r2SCAN predicts that trigonal Mg2SiO4 (P-3m1, No. 164) has a theoretical band gap of 5.62 eV. Experimentally, Mg2SiO4 (forsterite, Pnma) has a band gap of 8.7 eV (300 K, normal-incidence specular reflectance). HSE06+D3(BJ) gives β-As2Te3 (R-3m) (-3% uniaxial strain along [0001]) (remark: doubtful: the gap is so narrow that the bands may be crossed or inverted) a theoretical band gap of 0.12 eV. Experimentally, unstrained As2Te3 (monoclinic, C2/m) has a band gap of 1.0 eV (0 K). HSE06 gives chalcopyrite CuGaSe2 (I-42d) (+2.25% biaxial strain in the (110) plane) a theoretical band gap of 1.24 eV. In the lab, unstrained CuGaSe2 (chalcopyrite, I-42d) shows a band gap of 1.68 eV (300 K). PBEsol gives tetragonal Ba2Ta2Se2OF2 (I4/mmm, No. 139) (cell parameters taken from Ba2V2Se2OF2) (remark: doubtful: it relaxed to a cell whose proportions differ from the given one's by over 8%) a lowest optical phonon at the zone centre (negative if imaginary) of -83.23 cm⁻¹. Stillinger-Weber (force field) predicts that monoclinic Hg4Se3Te (Cm, No. 8) has a shear modulus (Hill average) of 17.22 GPa, a Young's modulus (Hill average) of 46.22 GPa, a Poisson's ratio (Hill average) of 0.342, a longitudinal speed of sound in a polycrystal of 2.953 km/s, a transverse speed of sound in a polycrystal of 1.448 km/s and an elastic Debye temperature of 156.7 K. r2SCAN gives cubic K2HfRuO6 (Fm-3m, No. 225) (cell parameters taken from K2NbRuO6) (remark: doubtful: a missing or small moment may come from starting with too little spin, or none) a density of states within about 0.2 eV of the Fermi level of 0.488 states/eV per atom. PET-OMAD-S+D3(BJ) (machine-learned potential) predicts that Li3TaSSe3 (R3m) (remark: doubtful: it relaxed to a cell whose proportions differ from the given one's by over 8%) has a volume of 25.8 Å³/atom. PET-MAD-S 1.6 (machine-learned potential) predicts that tetragonal BaLu3 (P4/mmm, No. 123) has an elastic constant C44 of 21.21 GPa, a Poisson's ratio (Hill average) of 0.299, a longitudinal speed of sound in a polycrystal of 2.438 km/s, a transverse speed of sound in a polycrystal of 1.306 km/s and an elastic Debye temperature of 134.7 K.